ωB97M-V/SMD//B3LYP-D4 gives the H₃PO₄-aided breaking of the Si-Si bond by H2O under aqueous conditions in silicon modeled as the cluster SiHF₂-SiH₃ (microsolvated by 3 extra waters, 1 mol/L etchant, associative route) (remark: this method missed its lab check) a gas-phase electronic part of the Gibbs energy barrier at 25 °C of 82.1 kJ/mol, a continuum solvation part of the Gibbs energy barrier at 25 °C of -40.6 kJ/mol, a zero-point part of the Gibbs energy barrier at 25 °C of 3.7 kJ/mol, a thermal enthalpy part of the Gibbs energy barrier at 25 °C of -2.3 kJ/mol and an entropic (-TΔS) part of the Gibbs energy barrier at 25 °C of 58.0 kJ/mol.